An O atom (bonded to 3 Ga; 2.89 Å from the defect) (the lower in shift of 2 such) at an O vacancy holding one H (charge +1; as H on metal; the missing O was bonded to 3 Ga; nearest metals Ga at 1.7 Å, Ga at 1.9 Å, Ga at 2.8 Å, Ga at 2.9 Å and Ga at 3.2 Å) in amorphous Ga2O3 was studied in DFT (r2SCAN) (remark: not checked against measurements; a learned potential made the glass; without the cell's charged background, about 0.2 eV higher per unit of positive charge; with the core hole its sign may differ), where its initial-state O 1s binding-energy shift (relative to its element's mean in the defect-free film) equals 0.01 eV and its initial-state O 1s binding-energy shift (relative to the same atom without the defect) equals 0.11 eV.

Within DFT (r2SCAN), an O atom (neighbours Zn at 1.97 Å (which has 4 O), Zn at 1.97 Å (5 O), In at 2.16 Å (5 O), In at 2.21 Å (5 O); 3.61 Å from the defect) at an O vacancy (charge +2; the missing O was bonded to 2 In and 2 Zn; nearest metals Zn at 2.1 Å, Zn at 2.3 Å, In at 2.4 Å, In at 2.4 Å and Zn at 2.8 Å) in amorphous indium zinc oxide with an atomic In:Zn ratio of 1:2 (remark: not checked against measurements; a learned potential made the glass; includes a lasting rearrangement of the glass; without the cell's charged background, about 0.2 eV higher per unit of positive charge; with the core hole its sign may differ) is found to have an initial-state O 1s binding-energy shift (relative to its element's mean in the defect-free film) of -0.15 eV and an initial-state O 1s binding-energy shift (relative to the same atom without the defect) of -0.58 eV.

An O atom (bonded to 3 Ga; 2.90 Å from the defect) at an O vacancy (charge 0; the missing O was bonded to 3 Ga; nearest metals Ga at 1.6 Å, Ga at 1.7 Å, Ga at 2.3 Å, Ga at 2.9 Å and Ga at 3.1 Å) in amorphous indium gallium oxide with an atomic In:Ga ratio of 1:2 was studied in DFT (r2SCAN) (remark: not checked against measurements; a learned potential made the glass; with the core hole its sign may differ), where its initial-state O 1s binding-energy shift (relative to its element's mean in the defect-free film) equals 0.03 eV and its initial-state O 1s binding-energy shift (relative to the same atom without the defect) equals -0.07 eV.

Within DFT (r2SCAN), an O atom (bonded to 1 In and 3 Zn; 3.73 Å from the defect) at an O vacancy (charge +2; the missing O was bonded to 4 Zn; nearest metals Zn at 1.9 Å, Zn at 2.1 Å, Zn at 2.4 Å, Zn at 2.9 Å and Zn at 2.9 Å) in amorphous indium zinc oxide with an atomic In:Zn ratio of 1:3 (remark: not checked against measurements; a learned potential made the glass; without the cell's charged background, about 0.2 eV higher per unit of positive charge; with the core hole its sign may differ) is found to have an initial-state O 1s binding-energy shift (relative to its element's mean in the defect-free film) of 0.84 eV and an initial-state O 1s binding-energy shift (relative to the same atom without the defect) of -0.07 eV.

An O atom (bonded to 1 In and 2 Zn; 3.79 Å from the defect) at interstitial H (charge -1; as a hydroxyl; nearest metals Ga at 2.4 Å, Ga at 2.7 Å, Ga at 2.7 Å, Zn at 2.7 Å and Zn at 2.7 Å) in amorphous phase of In-Ga-Zn-O with 1:3:2 cation stoichiometry was studied in DFT (r2SCAN) (remark: not checked against measurements; a learned potential made the glass; metals trap two of the electrons, and in HSE06 such forms are almost never as stable as charge +1; includes a lasting rearrangement of the glass; without the cell's charged background, about 0.2 eV higher per unit of positive charge; with the core hole its sign may differ), where its initial-state O 1s binding-energy shift (relative to its element's mean in the defect-free film) equals -0.84 eV and its initial-state O 1s binding-energy shift (relative to the same atom without the defect) equals 0.14 eV.

Within DFT (r2SCAN), an O atom (bonded to 1 Ga and 2 Zn; 3.11 Å from the defect) at an O vacancy holding one H (charge +1; as H on metal; the missing O was bonded to 1 Ga and 2 Zn; nearest metals Ga at 1.7 Å, Zn at 2.0 Å, Zn at 2.2 Å, Zn at 2.9 Å and Zn at 3.8 Å) in amorphous gallium zinc oxide with an atomic Ga:Zn ratio of 1:1 (remark: not checked against measurements; a learned potential made the glass; without the cell's charged background, about 0.2 eV higher per unit of positive charge; with the core hole its sign may differ) is found to have an initial-state O 1s binding-energy shift (relative to its element's mean in the defect-free film) of -0.46 eV and an initial-state O 1s binding-energy shift (relative to the same atom without the defect) of 0.29 eV.

Within DFT (r2SCAN), an O atom (bonded to 3 In; 2.81 Å from the defect) at an O vacancy holding one H (charge -1; as H on metal; the missing O was bonded to 3 In; nearest metals In at 1.8 Å, In at 2.2 Å, In at 2.2 Å, In at 2.9 Å and In at 3.6 Å) in amorphous In-Ga-Zn oxide (In:Ga:Zn = 10:1:1) (remark: not checked against measurements; a learned potential made the glass; it may ionize in a larger cell; metals trap two of the electrons, and in HSE06 such forms are almost never as stable as charge +1; without the cell's charged background, about 0.2 eV higher per unit of positive charge; with the core hole its sign may differ) is found to have an initial-state O 1s binding-energy shift (relative to its element's mean in the defect-free film) of 0.37 eV and an initial-state O 1s binding-energy shift (relative to the same atom without the defect) of -0.15 eV.

Within DFT (r2SCAN), an O atom (bonded to 2 In and 1 Ga; to 3 In without the defect; 3.83 Å from the defect) at interstitial H (charge +1; as a hydroxyl; nearest metals Ga at 2.6 Å, In at 2.6 Å, In at 2.8 Å, In at 3.0 Å and In at 3.3 Å) in amorphous In-Ga-Zn oxide (In:Ga:Zn = 4:1:1) (remark: not checked against measurements; a learned potential made the glass; the structure isn't a minimum in HSE06; includes a lasting rearrangement of the glass; without the cell's charged background, about 0.2 eV higher per unit of positive charge; with the core hole its sign may differ) is found to have an initial-state O 1s binding-energy shift (relative to its element's mean in the defect-free film) of -0.25 eV and an initial-state O 1s binding-energy shift (relative to the same atom without the defect) of 0.28 eV.

Within DFT (r2SCAN), an O atom (bonded to 2 Ga and 2 Zn; 3.14 Å from the defect) at interstitial H (charge -1; as H on metal; nearest metals Zn at 1.6 Å, Zn at 1.7 Å, Zn at 2.8 Å, Ga at 3.0 Å and Zn at 3.1 Å) in amorphous gallium zinc oxide with an atomic Ga:Zn ratio of 2:1 (remark: not checked against measurements; a learned potential made the glass; usually not the lowest form at this charge; without the cell's charged background, about 0.2 eV higher per unit of positive charge; with the core hole its sign may differ) is found to have an initial-state O 1s binding-energy shift (relative to its element's mean in the defect-free film) of -0.03 eV and an initial-state O 1s binding-energy shift (relative to the same atom without the defect) of -0.08 eV.

Within DFT (r2SCAN), an O atom (bonded to 4 Zn; 3.87 Å from the defect) at interstitial H (charge +1; as a hydroxyl; nearest metals Zn at 2.4 Å, Ga at 2.5 Å, Zn at 2.6 Å, Ga at 2.6 Å and Zn at 2.8 Å) in amorphous Ga-Zn oxide (Ga:Zn = 1:5) (remark: not checked against measurements; a learned potential made the glass; without the cell's charged background, about 0.2 eV higher per unit of positive charge; with the core hole its sign may differ) is found to have an initial-state O 1s binding-energy shift (relative to its element's mean in the defect-free film) of -0.07 eV and an initial-state O 1s binding-energy shift (relative to the same atom without the defect) of 0.14 eV.

An O atom (bonded to 1 In and 2 Ga; 3.38 Å from the defect) at interstitial H (charge -1; as H on metal; nearest metals In at 1.8 Å, Ga at 2.5 Å, Ga at 2.7 Å, Ga at 2.9 Å and Ga at 3.0 Å) in amorphous indium gallium oxide with an atomic In:Ga ratio of 1:5 was studied in DFT (r2SCAN) (remark: not checked against measurements; a learned potential made the glass; usually not the lowest form at this charge; without the cell's charged background, about 0.2 eV higher per unit of positive charge; with the core hole its sign may differ), where its initial-state O 1s binding-energy shift (relative to its element's mean in the defect-free film) equals -0.12 eV and its initial-state O 1s binding-energy shift (relative to the same atom without the defect) equals 0.06 eV.

Within DFT (r2SCAN), an O atom (bonded to 3 Ga; 2.57 Å from the defect) at an O vacancy holding one H (charge +1; as H on metal; the missing O was bonded to 1 In, 2 Ga and 1 Zn; nearest metals Ga at 2.0 Å, Zn at 2.1 Å, In at 2.3 Å, Ga at 2.4 Å and Ga at 3.4 Å) in amorphous phase of In-Ga-Zn-O with 2:3:1 cation stoichiometry (remark: not checked against measurements; a learned potential made the glass; includes a lasting rearrangement of the glass; without the cell's charged background, about 0.2 eV higher per unit of positive charge; with the core hole its sign may differ) is found to have an initial-state O 1s binding-energy shift (relative to its element's mean in the defect-free film) of 0.56 eV and an initial-state O 1s binding-energy shift (relative to the same atom without the defect) of -0.26 eV.

An O atom (bonded to 3 In; to 3 In and 1 Ga without the defect; 3.16 Å from the defect) at an O vacancy holding one H (charge -1; as H on metal; the missing O was bonded to 1 In and 2 Ga; nearest metals Ga at 1.7 Å, Ga at 1.9 Å, In at 1.9 Å, In at 3.2 Å and In at 3.3 Å) in amorphous indium gallium oxide with an atomic In:Ga ratio of 2:1 was studied in DFT (r2SCAN) (remark: not checked against measurements; a learned potential made the glass; it may ionize in a larger cell; metals trap two of the electrons, and in HSE06 such forms are almost never as stable as charge +1; without the cell's charged background, about 0.2 eV higher per unit of positive charge; with the core hole its sign may differ), where its initial-state O 1s binding-energy shift (relative to its element's mean in the defect-free film) equals 0.06 eV and its initial-state O 1s binding-energy shift (relative to the same atom without the defect) equals -0.20 eV.

An O atom (bonded to 4 In; 3.51 Å from the defect) at an O vacancy holding two H (charge +2; as one H on metal and a hydroxyl; the missing O was bonded to 4 In; nearest metals In at 1.9 Å, In at 2.4 Å, In at 2.5 Å, In at 2.9 Å and Zn at 3.5 Å) in amorphous indium zinc oxide with an atomic In:Zn ratio of 2:1 was studied in DFT (r2SCAN) (remark: not checked against measurements; a learned potential made the glass; without the cell's charged background, about 0.2 eV higher per unit of positive charge; with the core hole its sign may differ), where its initial-state O 1s binding-energy shift (relative to its element's mean in the defect-free film) equals 0.47 eV and its initial-state O 1s binding-energy shift (relative to the same atom without the defect) equals 0.16 eV.

An O atom (neighbours In at 2.02 Å (which has 4 O), In at 2.09 Å (5 O), In at 2.16 Å (5 O); 2.61 Å from the defect) at an O vacancy (charge 0; the missing O was bonded to 1 In, 1 Ga and 1 Zn; nearest metals Zn at 1.6 Å, Ga at 1.6 Å, In at 2.2 Å, Ga at 3.2 Å and Ga at 3.7 Å) in amorphous In-Ga-Zn oxide (In:Ga:Zn = 3:2:1) was studied in DFT (r2SCAN) (remark: not checked against measurements; a learned potential made the glass; with the core hole its sign may differ), where its initial-state O 1s binding-energy shift (relative to its element's mean in the defect-free film) equals 0.10 eV and its initial-state O 1s binding-energy shift (relative to the same atom without the defect) equals 0.43 eV.

Within DFT (r2SCAN), an O atom (bonded to 1 Ga and 3 Zn; 3.97 Å from the defect) at an O vacancy holding one H (charge +1; as H on metal; the missing O was bonded to 2 In and 2 Zn; nearest metals Zn at 1.9 Å, In at 2.0 Å, Zn at 2.3 Å, In at 2.4 Å and Ga at 3.4 Å) in InGaZnO4 (amorphous, quench rate = 3 K/ps) (remark: not checked against measurements; a learned potential made the glass; without the cell's charged background, about 0.2 eV higher per unit of positive charge; with the core hole its sign may differ) is found to have an initial-state O 1s binding-energy shift (relative to its element's mean in the defect-free film) of 0.42 eV and an initial-state O 1s binding-energy shift (relative to the same atom without the defect) of 0.09 eV.

An O atom (bonded to 4 In; 3.02 Å from the defect) at an O vacancy (charge 0; the missing O was bonded to 2 In and 1 Zn; nearest metals In at 1.2 Å, In at 2.1 Å, Zn at 2.2 Å, Zn at 3.1 Å and In at 3.4 Å) in amorphous indium zinc oxide with an atomic In:Zn ratio of 5:1 was studied in DFT (r2SCAN) (remark: not checked against measurements; a learned potential made the glass; with the core hole its sign may differ), where its initial-state O 1s binding-energy shift (relative to its element's mean in the defect-free film) equals 0.57 eV and its initial-state O 1s binding-energy shift (relative to the same atom without the defect) equals 0.01 eV.

An O atom (bonded to 1 In and 2 Ga; to 2 Ga and 1 Zn without the defect; 2.51 Å from the defect) at an O vacancy (charge +2; the missing O was bonded to 1 In and 2 Ga; nearest metals Ga at 2.1 Å, In at 2.1 Å, Ga at 2.6 Å, Ga at 3.0 Å and In at 3.5 Å) in amorphous In-Ga-Zn oxide (In:Ga:Zn = 1:4:1) was studied in DFT (r2SCAN) (remark: not checked against measurements; a learned potential made the glass; without the cell's charged background, about 0.2 eV higher per unit of positive charge; with the core hole its sign may differ), where its initial-state O 1s binding-energy shift (relative to its element's mean in the defect-free film) equals 0.16 eV and its initial-state O 1s binding-energy shift (relative to the same atom without the defect) equals 0.18 eV.

Within DFT (r2SCAN), an O atom (bonded to 3 In; to 3 In and 1 Zn without the defect; 3.47 Å from the defect) at an O vacancy holding two H (charge +2; as one H on metal and a hydroxyl; the missing O was bonded to 2 Ga and 1 Zn; nearest metals Ga at 1.7 Å, Zn at 2.1 Å, Ga at 2.9 Å, Ga at 3.1 Å and Zn at 3.3 Å) in amorphous In-Ga-Zn oxide (In:Ga:Zn = 1:2:1) (remark: not checked against measurements; a learned potential made the glass; includes a lasting rearrangement of the glass; without the cell's charged background, about 0.2 eV higher per unit of positive charge; with the core hole its sign may differ) is found to have an initial-state O 1s binding-energy shift (relative to its element's mean in the defect-free film) of -0.32 eV and an initial-state O 1s binding-energy shift (relative to the same atom without the defect) of -0.61 eV.

An O atom (bonded to 2 In and 1 Zn; 3.08 Å from the defect) at an O vacancy (charge 0; the missing O was bonded to 2 In and 1 Zn; nearest metals In at 1.7 Å, In at 2.2 Å, Zn at 2.4 Å, In at 3.0 Å and In at 3.1 Å) in amorphous phase of In-Ga-Zn-O with 2:1:3 cation stoichiometry was studied in DFT (r2SCAN) (remark: not checked against measurements; a learned potential made the glass; with the core hole its sign may differ), where its initial-state O 1s binding-energy shift (relative to its element's mean in the defect-free film) equals -0.03 eV and its initial-state O 1s binding-energy shift (relative to the same atom without the defect) equals 0.13 eV.

Within DFT (r2SCAN), an O atom (of a hydroxyl; neighbours Zn at 2.09 Å (which has 4 O), In at 2.19 Å (6 O), In at 2.36 Å (6 O); H at 0.987 Å; 0.99 Å from the defect) at interstitial H (charge -1; as a hydroxyl; nearest metals Zn at 2.5 Å, Ga at 2.7 Å, In at 2.7 Å, Zn at 2.7 Å and In at 2.9 Å) in amorphous phase of In-Ga-Zn-O with 3:1:1 cation stoichiometry (remark: not checked against measurements; a learned potential made the glass; it may ionize in a larger cell; metals trap two of the electrons, and in HSE06 such forms are almost never as stable as charge +1; without the cell's charged background, about 0.2 eV higher per unit of positive charge; with the core hole its sign may differ) is found to have an initial-state O 1s binding-energy shift (relative to its element's mean in the defect-free film) of 0.06 eV and an initial-state O 1s binding-energy shift (relative to the same atom without the defect) of 0.65 eV.

An O atom (bonded to 2 Ga and 1 Zn; to 2 Ga and 2 Zn without the defect; 3.15 Å from the defect) at an O vacancy (charge +2; the missing O was bonded to 1 Ga and 3 Zn; nearest metals Zn at 2.0 Å, Zn at 2.0 Å, Ga at 2.2 Å, Zn at 2.8 Å and Ga at 3.0 Å) in amorphous phase of In-Ga-Zn-O with 1:3:6 cation stoichiometry was studied in DFT (r2SCAN) (remark: not checked against measurements; a learned potential made the glass; includes a lasting rearrangement of the glass; without the cell's charged background, about 0.2 eV higher per unit of positive charge; with the core hole its sign may differ), where its initial-state O 1s binding-energy shift (relative to its element's mean in the defect-free film) equals 0.68 eV and its initial-state O 1s binding-energy shift (relative to the same atom without the defect) equals -0.37 eV.

Within DFT (r2SCAN), interstitial H (charge +1) in amorphous In2O3 (remark: not checked against measurements; a learned potential made the glass; without the cell's charged background, about 0.2 eV higher per unit of positive charge; with the core hole its sign may differ; some sites aren't minima in HSE06; some sites include a lasting rearrangement of the glass) is found to have an initial-state O 1s binding-energy shift (averaged over the O other than a hydroxyl's within 4 Å of the defect, relative to the same atoms without it, mean over 29 sites) of 0.09 eV, an initial-state O 1s binding-energy shift (averaged over the O other than a hydroxyl's within 4 Å of the defect, relative to the same atoms without it, lowest of 29 sites) of -0.07 eV and an initial-state O 1s binding-energy shift (averaged over the O other than a hydroxyl's within 4 Å of the defect, relative to the same atoms without it, highest of 29 sites) of 0.17 eV.

An O atom (of a hydroxyl; neighbours Ga at 1.89 Å (which has 4 O), Ga at 1.89 Å (3 O); H at 0.973 Å; 0.97 Å from the defect) at an O vacancy holding two H (charge +2; as one H on metal and a hydroxyl; the missing O was bonded to 3 Ga; nearest metals Ga at 1.8 Å, Ga at 2.0 Å, Ga at 2.2 Å, Ga at 3.1 Å and Zn at 3.6 Å) in amorphous gallium zinc oxide with an atomic Ga:Zn ratio of 5:1 was studied in DFT (r2SCAN) (remark: not checked against measurements; a learned potential made the glass; without the cell's charged background, about 0.2 eV higher per unit of positive charge; with the core hole its sign may differ), where its initial-state O 1s binding-energy shift (relative to its element's mean in the defect-free film) equals 1.32 eV and its initial-state O 1s binding-energy shift (relative to the same atom without the defect) equals 1.83 eV.